reaction AlH(CH3)2I(a) → Al(CH3)2I(a) + H(a) on Al-terminated γ-TiAl(110) by harmonic transition-state theory on rev-vdW-DF2 (remark: this method missed its lab check on barriers; an adsorbate has partly split; a reactant or product has no intact minimum) => log10 k_fwd (s⁻¹) at 200 °C 13.0, log10 k_fwd (s⁻¹) at 300 °C 13.1, log10 k_fwd (s⁻¹) at 400 °C 13.1
Si(100)-(2×1) with the dangling bond of every dimer atom saturated by one Cl, surface Si atom (bonded to Cl and 2 Si, and to C of the adsorbate; 1.9 Å below the adsorbate-free surface's top heavy atom; one of 2 alike) beside reacted CF2 (inserted into a surface Si-Si bond), coverage 0.85 per nm² by HSE06 ΔSCF on r²SCAN+rVV10 geometries (remark: other products may be lower) => Si 2p3/2 binding energy (referenced to the vacuum level of the adsorbate-free surface, calibrated to one measured line) 106.03 eV, Si 2p3/2 BE shift from the substrate signal 0.96 eV
a-InGaZnO4 (low density, 5.24 g/cc), O atom (neighbours Zn at 1.95 Å (which has 4 O), In at 2.05 Å (5 O), In at 2.07 Å (5 O)), defect-free, quenched sample 1 by r²SCAN (remark: not checked against measurements; a learned potential made the glass) => initial-state O 1s core-level binding energy shift relative to the O average in the defect-free film -0.47 eV
perovskite polymorph of SrTiO3, (001) film clamped to the lattice of SrRuO3, space group P1, pseudocubic axes a ≤ b by LDA (remark: not checked against measurements; functionals disagree on how polar it is; its symmetry isn't settled; omits the quantum motion that keeps real SrTiO3 non-polar) => mean Ti polar displacement along the a axis 0.037 Å, site-averaged Ti polar displacement δ_b 0.009 Å, average polar displacement of Ti along c 0.004 Å